With PET-OMAD-S (machine-learned potential), we obtain for Mo3IrPtAl3 (No. 143) a formation enthalpy of -0.28 eV/atom. With DFT-PBEsol, we obtain for Mg5Rh6P (No. 12) an electronic DOS in a window of about ±0.4 eV centered on the Fermi energy of 0.386 states/eV per atom. With PET-OMat-S (machine-learned potential), we obtain for CsRb2Au3As2 (No. 166) an elastic stiffness coefficient c44 of 6.23 GPa, a Voigt-Reuss-Hill Poisson ratio ν_VRH of 0.369, a longitudinal sound velocity vl (polycrystalline) of 1.892 km/s, a polycrystalline transverse sound velocity of 0.862 km/s and a Debye temperature ΘD from the average sound velocity of 89.94 K. With DFT-PBEsol, we obtain for Cu2CdSiS4 (No. 121) a bulk modulus B of 86 GPa. With N12-SX, we obtain for Ca2MgSbBi (Cmc21) a calculated electronic band gap of 0.62 eV. Calculations on a neutral platinum vacancy (VPt) (next to 12 Pt) in ScPt7 (No. 225) (32-atom host supercell, Sc-rich regime) with DFT (LDA) (remark: doubtful: it includes the strain energy of another functional's geometry) yield a formation energy E_f of 2.08 eV. Calculations on a Hf4IrAs(1 0 1) slab (No. 124) (4.2 Å thick) with DFT (LDA) yield a calculated electronic band gap of 0.00 eV. With DFT-PBEsol, we obtain for a neutral platinum antisite on the manganese site (PtMn) (next to 4 Mn, 6 Ni and 2 Pt) in Mn3Fe3Pt2Ni4 (No. 10) (36-atom simulation cell) a mean outward relaxation of the nearest neighbours around the defect of 0.026 Å and a maximum change in position of a host atom of 0.068 Å. Calculations on an AuTlS2(1 0 0) slab (No. 127) (14.8 Å thick) with MACE-MPA-0 (machine-learned potential) yield a specific surface energy of 0.09 J m⁻². With DFT-r2SCAN, we obtain for Sc4Pt2Zn (No. 166) an a of 4.618 Å and a cell parameter along the c axis of 22.36 Å. Calculations on a NiNbO4(0 0 1) slab (No. 12) (12.2 Å thick) with r²SCAN+rVV10 yield an electronic DOS in a window of about ±0.2 eV centered on the Fermi energy of 0.127 states/eV per atom, an electron spin polarization in an energy window around EF of 94.31 % and a largest single-site spin moment (m_max) of 1.190 Bohr magnetons. With DFT-HSE06, we obtain for the (110) surface of Mg4Ag5Bi (P4/mmm) (9.5 Å film) (remark: doubtful: it includes the strain energy of another functional's geometry) a specific surface energy of 0.69 J m⁻².